Q: What does r²SCAN+rVV10 give for K2NaAlP2 (space group Ibam, No. 72)?
A: The energy separation between the two highest valence bands is 0.28 eV.